AsCl3 on α-cristobalite SiO2(101) with 4.9 single silanols per nm², molecular adsorption, coverage 0.61 nm⁻²
functional: RPBE-D3//r2SCAN+rVV10
remark: the same calculation in r2SCAN+rVV10 missed its lab check
E_slab+ads − E_slab − E_ads,free: -0.45 eV